Within PBEsol+SOC, AgNiB2F8 [No. 164] is found to have a magnetic moment of 0.10 μB per atom.